DFT results

At the r2SCAN+rVV10 level, Pa2ICl8 [C2/m] shows a conduction-band effective mass along c of 1.4 mₑ.

At the r2SCAN+rVV10 level, LiAg2RhBr6 [R3] shows a hole effective mass in the ab plane of 2.4 mₑ and a hole mass parallel to the c-axis of 1.8 mₑ.